{"formula": "TiIrO4", "sg": "Cmmm", "case": "(010) surface plane, 6.5 Å film", "xc": "revPBE", "work function Φ [eV]": 5.9}